formula  symmetry  case  method  result
CoCu₄Al₅  C2/m, no. 12  -  HISS  density of states within about 0.2 eV of the Fermi level 0.235 states/eV per atom
Ti₃Sn  Pm-3m, no. 221  Ge-on-Sn substitution, sublattice concentration 1/8  LDA  density of states within about 0.4 eV of the Fermi level 1.487 states/eV per atom